First-principles data

GGA-PBEsol run on ordered MgIn1.5Al0.5O4 (space group R-3m, no. 166) finished: compression modulus = 148 GPa
rev-vdW-DF2 run on AgZnHgI5 (space group P1) finished: E_f = -0.59 eV atom⁻¹
rVV10 run on ClSTl3 (space group C2/m, no. 12) finished: softest optical mode frequency at q = 0 (negative if unstable) = 21.71 cm-1
r²SCAN run on ordered MgSe0.75Te0.25 (space group R3m, no. 160) finished: crystallographic density Dx = 3.418 g/cm^3, average nearest-neighbour interatomic distance = 2.598 Å, a = 4.293 Å, unit-cell edge length c = 42.16 Å, ⟨d⟩ from the Mg site to its 4 NNs = 2.634 Å
PET-OMAD-S (machine-learned potential) run on lanthanum nickel dicarbide (space group Amm2, no. 38) finished: average volume per atom = 13.6 Å^3/atom
SevenNet-0 (machine-learned potential) run on PtZrF6 (space group R-3) (remark: doubtful: it relaxed to a cell whose proportions differ from the given one's by over 8%) finished: average volume per atom = 15.9 Å^3/atom
PET-OMat-S (machine-learned potential) run on TiSiS4 (space group I41/amd) finished: E_f = -0.76 eV atom⁻¹
SG4 run on Al2InN3 (space group P-3m1, no. 164), uniaxial strain ε = +0.8% along [11-20] finished: average volume per atom = 9.7 Å^3/atom